[r2SCAN+U+rVV10] FeCl3 [Immm]: density = 3.02 g/cm^3, decomposition energy (negative if stable) = 63 meV/atom [experiment: FeCl3 (molysite, R-3): density 2.904 g/cm³]
[r2SCAN+rVV10] LiHoF4 [P2/m]: density = 5.87 g/cm^3 [experiment: LiHoF4 (scheelite, I41/a): density 5.72 g/cm³]
[r²SCAN] MnFeGe [P-3m1]: density = 7.74 g/cm^3, decomposition energy (negative if stable) = 97 meV/atom, cohesion energy = 3.98 eV/atom, total density of states (TDOS) at E_F = 0.57 per eV per atom
[PBE] HoOsBeB [P2_12_12_1]: density = 11.75 g/cm^3, decomposition energy (negative if stable) = -25 meV/atom, total density of states (TDOS) at E_F = 0.05 per eV per atom
[r2SCAN+U] Rb2FeI2Br2 [P2]: density = 3.01 g/cm^3, decomposition energy (negative if stable) = 35 meV/atom
[r²SCAN] ReMn6Ge [Fm-3m]: density = 8.87 g/cm^3, cohesion energy = 3.84 eV/atom, total density of states (TDOS) at E_F = 0.803 per eV per atom
[r2SCAN+U+rVV10] RbFeO2 [Pna2_1]: density = 4.27 g/cm^3, decomposition energy (negative if stable) = -78 meV/atom
[r2SCAN+rVV10] Zr3Cd [Pm-3m]: density = 7.35 g/cm^3, decomposition energy (negative if stable) = 17 meV/atom, cohesion energy = 4.90 eV/atom, total density of states (TDOS) at E_F = 0.72 per eV per atom